We ran DFT (LDA) on a (1 0 1)-oriented surface of YB4 (P4/mbm, #127) (6.9 Å film) and found that its electronic DOS in a window of about ±0.2 eV centered on the Fermi energy is 0.191 states/eV per atom.
We ran SCAN on the (001) surface of RhGa4 (P-421c) (6.5 Å film) (remark: doubtful: it includes the strain energy of another functional's geometry) and found that its γ_surf is 1.11 J/m^2.
When the Zn_Au defect in Ba2CaAu (P4/mmm, #123) (1 in 8) is calculated with hybrid DFT (HSE06), the electronic DOS in a window of about ±0.4 eV centered on the Fermi energy is 0.876 states/eV per atom.
We ran DFT (r2SCAN) on the H_O defect (site 2 of 3) in orthorhombic Ba2SiO4 (1 in 16) and found that its computed largest gap near EF is 4.021 eV and its computed energy gap between occupied and unoccupied states is 0.130 eV.
When the (110) surface of Fe2CoPtNi2 (P4mm) (5.5 Å film) is calculated with HISS (remark: doubtful), the spin polarisation of the electronic states near the Fermi level is 2.04 %.
We ran DFT (LDA) on HfMoO4 (I41/amd, #141) and found that its computed energy gap between occupied and unoccupied states is 0.383 eV.
We ran rev-vdW-DF2 on La3YPt8 (Cm, #8) (remark: doubtful: the average over energy may be far from the value at the Fermi level itself, and can even change the other way) and found that its electronic DOS in a window of about ±0.4 eV centered on the Fermi energy is 0.495 states/eV per atom.
When a (1 0 0)-oriented surface of Ti5ZnGa2 (I4/mmm, #139) (6.0 Å film) is calculated with hybrid DFT (HSE06) (remark: doubtful: it includes the strain energy of another functional's geometry), the γ_surf is 1.83 J/m^2.
When SrCa11 (P4/mmm, #123) is calculated with DFT-PBEsol, the electronic DOS in a window of about ±0.4 eV centered on the Fermi energy is 1.189 states/eV per atom.
When a neutral O vacancy (site 1 of 2) in MgV2HfO6 (R3) (40-atom cell) is calculated with HSEsol (remark: doubtful), the computed largest gap near EF is 0.927 eV.
When a (0 0 1)-oriented surface of Tl2ZnF4 (I4/mmm, #139) (6.9 Å film) is calculated with HLE16, the computed bandgap is 5.51 eV.
We ran DFT (r2SCAN) on the Vac_Y⁰ defect in a sheet of YI3 (32-atom cell) (remark: doubtful) and found that its CBM depth below vacuum is 6.06 eV.